First-principles data

Compound & Symmetry & System & Method & Remark & Surface energy per unit area [J/m^2] \\
\hline
Fe3Pd13 & Amm2 & (011) surface & r²SCAN & - & 1.72 \\
orthorhombic titanium tin oxide (Ti2Sn3O10) & Cmm2, orthorhombic & (110) surface plane & r2SCAN+rVV10 & - & 1.46 \\
(100) tetragonal intermetallic ScZr2In surface & I4/mmm, tetragonal & - & GGA-PBEsol & - & 1.58 \\
(411) cubic intermetallic Lu3Au3Bi4 surface & I-43d, cubic & - & r²SCAN & may be polar & 0.76 \\
(0001) hexagonal intermetallic CrRh3 surface & P-6m2, hexagonal & - & r²SCAN & - & 1.85 \\
CaZnOSe & P63mc & (21-30) surface & r²SCAN & - & 0.65 \\
(0001) rhombohedral Bi1 Ge1 Te3 surface & R-3, rhombohedral & - & r2SCAN+rVV10 & - & 0.14 \\
tetragonal silver gallium sulfide (AgGa5S8) & P-4, tetragonal & (101) surface plane & r²SCAN & may be polar & 0.51 \\
triclinic magnesium gallium fluoride (MgGaF5) & P-1, triclinic & (11-2) surface plane & r²SCAN & perhaps lowered by a distortion & 0.53 \\
EuIr2Si2 & I4/mmm & (105) surface & r²SCAN & - & 1.65 \\
SrAu3Ga4 & P4/mmm & (102) surface & r²SCAN & - & 0.82 \\
(110) chalcopyrite In0.5Ga0.5P surface & I-42d, tetragonal & - & r2SCAN+rVV10 & - & 0.93 \\